Computed values

- β-Si3N4(0001) with 6.0 NH2 and 6.0 NH per nm², band of the umbrella of CH3 bonded to N (3 modes per cell) at the reacting site after the step N-H* + Hf(NEtMe)4 → N-Hf(NEtMe)3* + HNEtMe, 1.5 nm² cell: GGA-PBEsol (remark: not checked against measurements; the product may have lower forms; rough, from few k-points) total in-plane IR intensity per cell (both components added) 11 km/mol